When cubic TaNiRuZn in F-43m is calculated with r2SCAN meta-GGA, the formation energy is -0.29 eV per atom.
We ran r2SCAN meta-GGA on filled skutterudite YbCo<sub>4</sub>P<sub>12</sub> and found that its shear modulus is 113 GPa, its Young's modulus is 271 GPa, its Poisson ratio is 0.20, its density is 5.55 g/cm³, its hydrostatic bulk modulus is 149 GPa and its universal anisotropy index is 0.04.
When BaAu2GeSe3S in P1 is calculated with r2SCAN+rVV10, the hole mass (at 3° from [1−1−1]) is 0.29 m_e, the hole mass (at 7° from [01−1]) is 0.48 m_e and the hole mass (at 8° from a) is 1.7 m_e.
We ran r2SCAN meta-GGA on monoclinic LaYPd<sub>2</sub> in P2<sub>1</sub>/m and found that its states at the Fermi level is 0.69 per eV per atom.
When tetragonal Ni<sub>4</sub>PtZn<sub>5</sub> in P4/mmm is calculated with r2SCAN meta-GGA, the mean Bader charge (Ni) is -0.23 e, the mean Bader charge (Pt) is -0.64 e and the mean Bader charge (Zn) is 0.32 e.
We ran r2SCAN meta-GGA on Y2Pd2Zn3 in C2/m and found that its unscreened plasma energy of free electrons is 4.30 eV, its least unscreened plasma energy over polarisations is 3.39 eV, its lowest plasmon is 12.86 eV, its plasmonic quality −ε1/ε2 at 633 nm is 0.50, its sunlight absorbed by an opaque piece is 36 % and its daylight through a 10 nm film is 31 %.
When Sc3SiTe2 in C2/m is calculated with r2SCAN meta-GGA, the plasma frequency is 3.19 eV, the rms Fermi velocity is 4.62 ×10⁵ m/s, the resistivity times mean free path is 23.3 ×10⁻¹⁶ Ω m², the lowest plasma frequency is 2.66 eV, the highest plasma frequency is 3.46 eV and the resistivity times mean free path along best axis is 20.1 ×10⁻¹⁶ Ω m².
When rhombohedral La<sub>4</sub>Ag<sub>3</sub>In in R-3m is calculated with r2SCAN meta-GGA, the colour CIELAB (L*) is 79, the colour CIELAB (a*) is -5, the colour CIELAB (b*) is 4 and the colour CIELAB (C*) is 7.